{"formula": "orthorhombic AgTeO4", "sg": "Cccm", "xc": "r²SCAN", "computed minimum direct band gap [eV]": 0.39, "computed fundamental gap including spin–orbit effects [eV]": 0.37}
{"formula": "orthorhombic Sc2Mg3Zn2", "sg": "Cmmm", "xc": "r²SCAN", "Sc-3d N(E_F) per eV per Sc atom": 1.18, "Zn-3d N(E_F) per eV per Zn atom": 0.014}